Crystal; Symmetry; System; Functional; Remark; Result
4H-carborundum; P63mc, hexagonal; iron incorporated on the silicon sublattice, h configuration on the Si sublattice, M(q = 0) = 4 μ_B, M(q = -1) = 5 μ_B; HISS; such values missed their lab check; "emission width at 0 K (electron capture at charge 0) 0.39 eV; emission width at 0 K (hole capture at charge -1) 0.37 eV"
amorphous In-Ga oxide (In:Ga = 1:5); -; "O atom (bonded to 3 Ga; 3.47 Å from the defect) at interstitial H (charge -1; as H on metal; nearest metals In at 1.8 Å, In at 2.0 Å, Ga at 2.8 Å, Ga at 2.8 Å and In at 3.2 Å)"; LAK on r2SCAN geometries; "such values missed their lab check; a learned potential made the glass; usually not the lowest form at this charge; includes a lasting rearrangement of the glass"; quadrupole coupling C_Q of ¹⁷O 5.88 MHz
Os at the coincidence interface of Cu(111) with β-Si3N4(0001); -; one solute atom per 0.50 nm², matched at 9:1 surface cells, rotated by 0°, Si3N4 strained by -0.3% and -0.3%; RPBE; "the same calculation in r2SCAN missed its lab check; an idealized interface, with no sites tried inside the Si3N4; the conductor would break within itself first; the fracture surfaces are metastable"; Rice-Wang change in the work of separation per solute atom (negative if embrittling) (solute on the Cu fracture surface) 0.48 eV
tetragonal niobium trialuminide (NbAl3); I4/mmm, tetragonal; nickel incorporated on the niobium sublattice, chemical potentials bounded by the elemental phases or spontaneous vacancy formation, competing compounds not considered; optB86b-vdW on r2SCAN geometries; not checked against measurements; "solution energy (Nb-rich, Ni from bulk Ni) 1.31 eV; solution energy (Al-rich, Ni from bulk Ni) -0.37 eV"
GeSe in non-crystalline form; -; reaction Ge-Ge + NH3 → Ge-NH2 + H-Ge of one molecule with one Ge-Ge bond, reactant complex, at a typical 2.64 Å Ge–Ge bond, attacked Ge bonded to 2 Se and 1 Ge, leaving Ge to 2 Se and 2 Ge at 109°, 111° and 131° to the bond; r2SCAN+rVV10; a learned potential made the glass; "distance from the attacked Ge to the leaving Ge 2.56 Å; distance from the attacked Ge to the molecule's N 2.05 Å; distance from the molecule's N to the transferred H 1.02 Å; distance from the leaving Ge to the transferred H 3.23 Å"
the aqueous cleavage of the Al-N bond of Al(NH2)2(NH3)-NHAl(NH2)2(NH3) (a cluster model of AlN) by water; -; 3 further explicit waters, in pure water, hydrolysis; ωB97M-V/C-PCM//B3LYP-D4; "this method missed its lab check; the metal has fewer neighbors than in many solids, so may react far more easily than its film; the metal may hold too few waters; ωB97M-V's barriers on metals are below measured ones; forms with a further bridge, which can be much lower, were left out"; "Gibbs energy barrier at 25 °C (largest rise from the reactants or any minimum reached first) 31.5 kJ/mol; log10 of the Eyring rate per bond in s⁻¹ (25 °C, in pure water) 7.3"
a-Ga-Zn-O (cation ratio Ga:Zn = 1:5); -; "O atom (bonded to 1 Ga and 3 Zn; 3.23 Å from the defect) at an O vacancy holding two H (charge 0; as two H on metals; the missing O was bonded to 1 Ga and 3 Zn; nearest metals Ga at 1.8 Å, Zn at 2.0 Å, Zn at 2.7 Å, Zn at 2.8 Å and Zn at 3.1 Å)"; r²SCAN; "not checked against measurements; a learned potential made the glass; with the core hole its sign may differ"; "initial-state O 1s binding-energy shift (relative to its element's mean in the defect-free film) 0.13 eV; initial-state O 1s binding-energy shift (relative to the same atom without the defect) 0.01 eV"
cubic yttrium(III) oxide; Ia-3, cubic; silicon incorporated on the yttrium sublattice, Y site surrounded by 6 O atoms averaging 2.28 Å away, m_tot(q = 0) = 1 μB, m_tot(q = -1) = 0 μB, q = 0 not in its ground-state configuration; HISS; "it has rearranged away from the named sites; one charge is never the lowest (negative U); such barriers missed their lab check, and real ones can be far lower"; "classical capture barrier from the configuration-coordinate curves (electron capture at charge 0) 0.03 eV; Marcus capture barrier (electron capture at charge 0) 0.03 eV"